D019 Co3Mo, niobium atom occupying a cobalt lattice site, 1 in 18 | r2SCAN+rVV10 (remark: doubtful: it includes the strain energy of another functional's geometry) | energy of substitution 0.9 eV
LiB6C in Amm2, neutral B vacancy (site 2 of 5), 64-atom cell | r²SCAN | net magnetic moment of the simulation cell (spin only) 1 Bohr magnetons | largest single-site spin moment (m_max) 0.281 Bohr magnetons
zirconium oxide Zr2O in P-3m1 | MS-PBEl (remark: doubtful: it includes the strain energy of another functional's geometry) | formation energy from the elements -1.7 eV/atom
BeH2 in I-42d, (110) surface, 8.3 Å film | HSE06 | surface energy per unit area 0.9 J/m2
AlGaIn2NP3 in Cm | SOGGA | computed band-gap energy 0.0 eV
intermetallic Ir3Rh5 in P4/mmm, (110) face, 7.6 Å film | HSE06 (remark: doubtful: it includes the strain energy of another functional's geometry) | surface energy per unit area 3.1 J/m2
cesium thallium fluoride CsTlF2 in C2/m | HSE06 | V/N 26 Å³ per atom
intermetallic RuCo2Al in Fm-3m, (110) face, 8.2 Å film | PBEsol | mean NN distance 2.446 Å | film thickness (nucleus to nucleus) 6.252 Å | minimum nearest-neighbour distance 2.411 Å
intermetallic Nb3Ir in Pm-3n, tin atom occupying an iridium lattice site, 1 in 8 | r2SCAN+SOC | energy of substitution 1.5 eV
intermetallic Pt5Al3 in Pbam | optB86b-vdW | N(E) within ~0.4 eV of EF 0.293 states/eV per atom
In2Po5 in C2/m, ultrathin sheet, 1 layer | r2SCAN+D3(BJ) | formation energy from the elements -0.1 eV/atom
2H-TaSe2 in P63/mmc, Te substituting for Ta, 1 in 8 | r2SCAN+D3(BJ) (remark: doubtful: the cells may differ in a second way, such as a distortion that only some of them made, so their differences needn't come from the stated change) | N(E) within ~0.4 eV of EF 0.504 states/eV per atom
BaFeP in P4/nmm, (100) surface, 11.4 Å film | r²SCAN | surface energy per unit area 1.0 J/m2
Bi4In8SSe3 in C222 | BEEF-vdW (remark: doubtful: it includes the strain energy of another functional's geometry) | ΔH_mix relative to In2BiSe (I41/amd) and In2BiS (I41/amd) 1.447 meV atom⁻¹
niobium molybdenum aluminum nitride Nb2MoAl3N6 in P3m1, neutral aluminum vacancy (site 3 of 3), 48-atom cell | r²SCAN | N(E) within ~0.4 eV of EF 0.418 states/eV per atom
V2WRh in P4/mmm, (110) surface, 6.4 Å film | r²SCAN | surface energy per unit area 2.8 J/m2
CdZn4SeTe4 in Cm | r²SCAN | computed largest energy gap near the Fermi level 1.524 eV | computed HOMO-LUMO energy gap ΔEHL 1.524 eV
NiO2 in R-3m, sheet, 2 layers | HSE12 | computed direct gap Eg,dir 3.431 eV
tetragonal barium tungsten oxide, silver atom occupying a tungsten lattice site, 1 in 4 | r²SCAN | mean dopant–neighbour distance over the 4 closest atoms 1.944 Å | relative change in mean atomic volume 0.431 %
MoS4Te4W3 in Cm | rVV10 | hole conductivity effective mass (directional harmonic mean) 1.055 m₀ | arithmetic mean of the Voigt and Reuss shear moduli 25.78 GPa | Young's modulus (Voigt–Reuss–Hill average) 64.36 GPa | VRH Poisson's ratio 0.248
tantalum molybdenum silicide TaMoSi in Pnma, (100) face, 10.2 Å film | r²SCAN | computed band-gap energy 0.0 eV
rubidium chromium selenide RbCrSe2 in R3m, (11-20) face, 7.6 Å film | HSE06 | electron affinity χ 2.9 eV
PtAuAg2 in P-6m2 | PBEsol | bulk modulus B0 169 GPa
calcium tungsten nitride Ca3W2N6 in I4/mmm, (101) face, 3.8 Å film | HSE06 | computed band-gap energy 3.1 eV